At the PET-OMAD-S (machine-learned potential) level, a two-dimensional structure of MoReTe4 (uniaxial strain ε_xx = +1.6%, x ∥ shortest lattice vector) shows an energy relative to the unstrained cell of 1.820 meV/atom and a uniaxial stress, positive in tension of 1.112 N/m.
At the GFN1-xTB (tight binding) level, zinc-blende InP (F-43m) (-1.5% uniaxial strain along [110]) shows an energy relative to the unstrained cell of 1.343 meV/atom and a uniaxial stress, positive in tension of -1.091 GPa.
At the rigid-ion Morse (force field) level, monoclinic MgZnO2 (#8) ((001) biaxial strain, ε = -1.5%) shows an energy relative to the unstrained cell of 2.602 meV/atom and a mean in-plane stress, positive in tension of -2.372 GPa.
According to PET-OMAD-S (machine-learned potential), PtCu4Al2 (R3m) (-1.6% uniaxial strain along [0001]) has an energy relative to the unstrained cell of 1.934 meV/atom and a uniaxial stress, positive in tension of -2.987 GPa.